{"formula": "AlB2-type ScB2", "sg": "P6/mmm", "case": "-1.6% biaxial strain in the (0001) plane", "xc": "HSE12s", "remark": "without LO-TO splitting", "ω_max(Γ) [cm⁻¹]": 882}